| compound | symmetry | system | functional | remark | result | measured |
|---|---|---|---|---|---|---|
| CoRuSi2 | P21 | (001) surface plane, 4.6 Å film | GGA-PBEsol | - | mean nearest-neighbor separation 2.340 Å; z_max − z_min of the slab's atomic positions 3.041 Å; minimum distance between any two atoms 2.272 Å | - |
| Sc3InN4 | P21/m | (010) surface, 8.1 Å film | SCAN | - | computed energy band gap 0.93 eV | - |
| Ge4TeSe3 | R3m | Sb substituting for Te, 1 in 4 | WC | doubtful: it includes the strain energy of another functional's geometry | substitution energy 0.72 eV | - |
| NbSi4Ti | Amm2 | neutral V_Nb, 30-atom cell, from the pure elements | vdW-DF-cx | doubtful: it includes the strain energy of another functional's geometry | formation enthalpy 1.91 eV | - |
| TaW | Cmmm | (010) surface plane, 11.6 Å film | GGA-PBE | - | N(E) within ~0.2 eV of EF 0.808 states/eV per atom | - |
| ordered Si0.5Sn0.5 | Cm | (010) surface plane, 8.4 Å film, hydrogen-capped | GGA-PBEsol | - | computed energy band gap 0.92 eV | - |
| Al6As5Sb | P3m1 | Ge_As (site 2 of 5), 20% Ge | r²SCAN | - | computed HOMO-LUMO energy gap ΔEHL 0.000 eV | - |
| HfS4Sn | P2/m | Nb_Hf, under +1.5% of biaxial strain in the (100) plane ({0001} on the underlying hexagonal axes), 1 in 4 | optB88-vdW | - | substitution energy 1.64 eV | - |
| Hf2Ti2N4Br3Cl | Pm | - | PBE+D3(BJ) | - | density ρ 5.648 g/cc; mean nearest-neighbor separation 2.228 Å; lattice constant a 8.033 Å; length of lattice vector b 3.446 Å; cell parameter along the c axis 9.239 Å; ∠(a, c) of the conventional cell 115.7 degrees | - |
| PbSSeSn | R3m | - | LDA | doubtful: the gap is so narrow that the bands may be crossed or inverted | computed smallest direct gap 0.147 eV | - |
| WMoSeTe3 | P3m1 | Bi substituting for Te (site 1 of 3), 1 in 12 | rev-vdW-DF2 | - | lattice constant a 3.469 Å; cell parameter along the c axis 13.86 Å; average distance from the dopant site to its 3 nearest neighbors 2.871 Å; ΔV/V (per-atom volumes) 0.013 % | - |
| W3Mo2Si10 | Fmmm | - | r²SCAN | - | mean atomic volume 13.4 Å3/atom | - |
| ordered Hf0.5Zr0.5C | R-3m | neutral Zr_Hf, 28-atom cell | r²SCAN | - | average outward relaxation of the first-neighbor shell around the defect 0.014 Å; largest host-atom relaxation distance 0.014 Å | - |
| ordered NbS0.5TeSe0.5 | - | isolated sheet | WC | doubtful: it includes the strain energy of another functional's geometry | mixing energy relative to isostructural Nb2SSe3 and Nb2STe3 sheets -11.99 meV atom⁻¹ | - |
| PdAu4 | C2/m | (001) surface, 18.0 Å film | GGA-PBEsol | - | mean nearest-neighbor separation 2.793 Å; z_max − z_min of the slab's atomic positions 16.52 Å; minimum distance between any two atoms 2.758 Å | - |
| Sr2NCl (strontium nitride chloride) | R-3m | In_Sr, 1 in 14 | GGA-PBE | - | substitution energy 1.99 eV | - |
| NiCuAl3 | P3m1 | Pd substituting for Ni (site 3 of 3), 1 in 9 | GGA-PBE | - | N(E) within ~0.4 eV of EF 0.211 states/eV per atom | - |
| Fe4LaP12 | Im-3 | Ru_Fe, 12.5% Ru | GGA-PBEsol | - | lattice constant a 7.780 Å; average distance from the dopant site to its 6 nearest neighbors 2.323 Å; ΔV/V (per-atom volumes) 1.452 % | - |
| ZrO2 (zirconium(IV) oxide) | Pca21 | - | HSE06@PBE | - | computed energy band gap 5.85 eV | ZrO2 (phase not stated): band gap = 5.8 eV (gate oxide) |
| B32 LiZn | - | (111) surface plane, 10.5 Å film | LDA | doubtful: it includes the strain energy of another functional's geometry | surface energy γ 0.82 J/m^2 | - |
| N3SiZr4 | P2/m | - | GGA-PBEsol | - | N(E) within ~0.4 eV of EF 0.400 states/eV per atom | - |
| LiMg2 | P63/mmc | (0001) surface, 7.6 Å film | PBE+D3(BJ) | doubtful | N(E) within ~0.2 eV of EF 0.508 states/eV per atom | - |
| GeMoSi5W2 | Cm | neutral V_Si (next to 3 Ge, 1 Mo, 2 Si and 4 W), 27-atom cell, from the pure elements | MACE-MPA-0 (machine-learned potential) | - | formation enthalpy 1.68 eV | - |
| CaMn2O4 | Fddd | Ge substituting for Mn, 1 in 8 | WC | - | net spin magnetization integrated over the cell 5 Bohr magnetons; maximum site-projected spin moment 4.470 Bohr magnetons | - |